Computed values

r2SCAN run on Lu2CoAl3 [P63/mmc, hexagonal], (10-10) facet, Lu2Al termination above 2 Al finished: vacuum work function = 3.40 eV
r2SCAN run on WC-type ruthenium monoboride, (0001) facet, B termination above Ru finished: vacuum work function = 4.11 eV
r2SCAN run on AgZnAl2 [R-3m, rhombohedral], (10-11) facet, a half layer of Zn termination above Al finished: vacuum work function = 4.31 eV
r2SCAN run on W7Mo [Im-3m, cubic], (100) facet, W3Mo termination above 4 W finished: vacuum work function = 4.02 eV
r2SCAN run on rutile palladium dioxide, (101) facet, O termination above Pd finished: vacuum work function = 6.55 eV
r2SCAN run on SrZnSi [P63/mmc, hexagonal], (0001) facet, a half layer of Sr termination above ZnSi finished: vacuum work function = 1.73 eV
r2SCAN run on IrSn4 [Ccce, orthorhombic], (001) facet, 2 Sn termination above Ir finished: vacuum work function = 4.32 eV
r2SCAN run on MgZr3N [Pm-3m, cubic], (110) facet, MgZrN termination above 2 Zr finished: vacuum work function = 3.02 eV
r2SCAN run on SnGe7 [P-43m, cubic], (110) facet, 4 Ge termination above SnGe3 finished: vacuum work function = 4.74 eV
r2SCAN run on PdAuIn2 [P-3m1, trigonal], (0001) facet, a half layer of Au termination above In finished: vacuum work function = 4.09 eV
r2SCAN run on Y3Mg3Ir2Pd [P-62m], (11-20) surface, ending in half a plane of Mg over 2 Mg finished: vacuum work function = 3.47 eV
r2SCAN+rVV10 run on BaPdSb [P-6m2, hexagonal], (10-10) facet, a half layer of Ba termination above Pd finished: vacuum work function = 2.33 eV
r2SCAN+rVV10 run on Y4Sb3 [I-43d], (110) surface, ending in Y over Sb finished: vacuum work function = 3.27 eV
r2SCAN+rVV10 run on Ba3Pd2Sb4 [C2/m], (100) surface, ending in Sb over Pd finished: vacuum work function = 4.39 eV
r2SCAN run on CuAl2-type AgIn2, (110) facet, 2 In termination above In finished: vacuum work function = 4.16 eV
r2SCAN run on LiNb10O18 [P21/c], (010) surface, ending in half a plane of O over Nb, 2 Nb, 2 Nb, LiO8, 2 Nb, 2 Nb, Nb, 10 O and Nb finished: vacuum work function = 5.28 eV